crystal, space group, case, theory, remark, result
In2Se5, "Cc, monoclinic", -3% axial strain in the [100] direction, r2SCAN+D3(BJ), -, theoretical min. direct gap 1.641 eV
Ir7Sn, "Fm-3m, cubic", -, SevenNet-0 (machine-learned potential), -, enthalpy of formation 0.02 eV atom⁻¹
Zr3SSe3Te2, P3m1, -1.2% biaxial strain in the (0001) plane, HSE06+D3(BJ), -, theoretical energy band gap 0.00 eV
BaSn2Te3, "P-3m1, trigonal", +1.2% axial strain in the [0001] direction, HSE06, -, unit-cell parameter a 4.627 angstrom; cell parameter along the c axis 23.33 angstrom; volumetric mass density 5.818 g cm⁻³; average nearest-neighbor distance ⟨d_NN⟩ 3.268 angstrom; shortest Te–X distance (X in the first shell) 3.223 angstrom; largest Te–ligand distance in the first coordination shell 3.465 angstrom
UIrSi2, Immm, -, PET-OMat-S (machine-learned potential), -, volume per atom 17.7 Å³/atom
Ag3La4Ru, "Pmm2, orthorhombic", -, SevenNet-l3i5 (machine-learned potential), -, incompressibility 53 GPa
AgTeS2, Pmn21, +1% biaxial strain in the (010) plane, PBEsol, -, strain energy 0.773 meV/atom; mean in-plane stress σ_∥ (positive = tensile) 0.527 GPa
Ba2SrI6, P-62m, +0.8% uniaxial strain along [11-20], PET-OMat-S (machine-learned potential), -, volume per atom 41.8 Å³/atom
As3Ge2PZn2, "C2, monoclinic", -, PBEsol, -, volume per atom 21.7 Å³/atom
MgCdSTe, Amm2, -, PBEsol, -, theoretical energy band gap 0.00 eV
double perovskite CoFeLa2O6, "R-3, rhombohedral", -0.75% axial strain in the [0001] direction, PBEsol, -, volume per atom 11.1 Å³/atom
Mo2RuTi2, "I4/mmm, tetragonal", -, MACE-MPA-0 (machine-learned potential), -, lowest Γ-point phonon frequency excluding acoustic modes (imaginary reported as negative) 115.3 cm^-1
GaMn4N2Zn, "P-6m2, hexagonal", -, PET-OMat-S (machine-learned potential), -, incompressibility 156 GPa
C6H12N2S4, "P-1, triclinic", at 2 GPa, MACE-MPA-0+D3(BJ) (machine-learned potential), doubtful: it relaxed to a cell whose proportions differ from the given one's by over 8%, lowest Γ-point phonon frequency excluding acoustic modes (imaginary reported as negative) 45.09 cm^-1
FePd2Rh, "P4/mmm, tetragonal", -, r2SCAN, -, volumetric mass density 10.91 g cm⁻³; average nearest-neighbor distance ⟨d_NN⟩ 2.685 angstrom; unit-cell parameter a 3.798 angstrom; cell parameter along the c axis 3.923 angstrom; Pd-site bond length averaged over the 12 nearest neighbours 2.715 angstrom
S3V, "P-1, triclinic", -, HSE06+D3(BJ), -, largest on-site spin moment 1.243 μ_B